DFT results

Q: What does DFT-r2SCAN give for LiY2H6 [Immm, No. 71]?
A: The density is 3.09 g/cm³, the cohesive energy is 3.23 eV/atom and the states at Fermi level is 0.19 per eV per atom.